Simulation summary

With one-shot HSE06 on r2SCAN+rVV10 orbitals and geometries, we obtain for a freestanding (100)-oriented Hf0.5Zr0.5O2 thin film 4 cation layers thick, cut from the ferroelectric orthorhombic Pca2_1 phase (polar axis c, Hf and Zr in alternate planes, with 2 H2O taken up on each face per 26 Å² cell) (remark: the same calculation in r2SCAN+rVV10 missed its lab check) a surface energy (mean of both faces, relative to the crystal and free H2O at 0 K) of 0.03 J m-2 and a ΔE per adsorbed H2O with respect to the clean film (negative when adsorption is favored) of -1.100 eV.
Calculations on a freestanding (110)-oriented ZrO2 thin film 8 cation layers thick, cut from the ferroelectric orthorhombic Pca2_1 phase (polar axis c, at -3% biaxial strain, bare) with r2SCAN on r2SCAN+rVV10 geometries (remark: not checked against measurements; it may have no barrier to the lower form; only metastable) yield a surface energy (mean of both faces, relative to the equally strained crystal) of 1.79 J m-2, an E − E_bulk(monoclinic P21/c, unstrained) of 636.3 meV per cation and an abs. face-to-face vacuum-level offset of 0.87 eV.
With PBEsol on r2SCAN+rVV10 geometries, we obtain for a freestanding (001)-oriented HfO2 thin film 6 cation layers thick, cut from the ferroelectric orthorhombic Pca2_1 phase (polar axis c, with 1 × (O replaced by N on the positive face and O replaced by F on the negative face) per 26 Å² cell) (remark: not checked against measurements) a surface energy (mean of both faces, relative to the crystal and free HF and NH3 and H2O at 0 K) of 2.23 J m-2, an energy relative to the bulk monoclinic (P21/c) phase and free HF and NH3 and H2O at 0 K of 666.4 meV per cation, a total energy of the corresponding bulk phase relative to the bulk m-phase (P21/c) of 60.0 meV per cation and a vacuum level difference between the polar faces (positive minus negative) of -0.35 eV.